First-principles data

An atomically thin sheet of BiSb5Se6Te3 (space group Cm) (1L nanosheet) was studied in r2SCAN+D3(BJ), where its ΔH_f equals -0.16 eV/atom.